Simulation summary

| Formula | Symmetry | System | observed | Theory | Result |
|---|---|---|---|---|---|
| SO2Cl2 | Fdd2 | - | - | rev-vdW-DF2 | atomic volume 21.6 Å3/atom |
| tetragonal LiRbP | I4/mmm | - | - | r2SCAN+rVV10 | E_f -0.53 eV per atom |
| Sr2Cu2CoO2Se2 | I4/mmm | - | - | r2SCAN | conduction-band density of states effective mass 0.84 mₑ; electron effective mass in the lightest direction 0.60 mₑ; heaviest principal electron mass 1.43 mₑ; energy separation to the next conduction band at the CBM 0.58 eV; valence-band DOS effective mass 3.36 mₑ; effective hole mass mh* along the direction of smallest mass 0.80 mₑ |
| triclinic Cu2As3P | P-1 | - | - | r2SCAN | net spin moment 0.00 Bohr magnetons per atom |
| orthorhombic Ag2GeS3 | Cmc21 | - | density = 4.828 g/cm³ (orthorhombic, calculated from lattice parameters, X-ray) | r2SCAN | mass per unit volume 4.76 g cm⁻³; E_hull (compound itself excluded from the hull) 0 meV atom⁻¹; cohesive energy 3.38 eV per atom |
| monoclinic WCdCa2O6 | P21/c | - | - | r2SCAN | highest hole effective mass in any crystal direction 7.38 mₑ; VB1–VB2 splitting at the VBM 0.19 eV; minimum energy separation to the next conduction band for states near the CBM 0.31 eV; minimum energy spacing between the highest and second-highest valence bands near the band edge 0.00 eV; absolute CBM offset between spin channels 0.00 eV; absolute VBM offset between spin channels 0.00 eV |
| rhombohedral Al3InSe4 | R3m | - | - | HSE06 | calculated bandgap 1.87 eV |
| Cs2PoI6 | Fm-3m | gap: HSE06, wavelength: 589, thickness: 500 | - | an independent-particle absorption spectrum with spin-orbit coupling (PBE, with HSE06's shift) | polarization anisotropy of the absorption onset with spin-orbit coupling 0.00 eV; Δn (589 nm, with SOC) 0.000 |
| Na2CrSe2 | Ibam | - | - | r2SCAN+rVV10 | conduction-band density of states effective mass 8.43 mₑ; electron effective mass in the lightest direction 2.30 mₑ; heaviest principal electron mass 13 mₑ; energy separation to the next conduction band at the CBM 0.29 eV; valence-band DOS effective mass 5.10 mₑ; effective hole mass mh* along the direction of smallest mass 3.63 mₑ |
| CaPtCd | P-62m | - | - | phonons alone in PBEsol, at 300 K | electron mean free path at 300 K 18.2 nm |
| Sn2Sb2Se5 | C2/m | - | Sn2Sb2Se5 (phase not stated): formation enthalpy = -338.6 kJ/mol (298 K, EMF) | r2SCAN+rVV10 | E_f -0.32 eV per atom |
| RbOCN | Cmc21 | - | - | r2SCAN | net spin moment 0.00 Bohr magnetons per atom |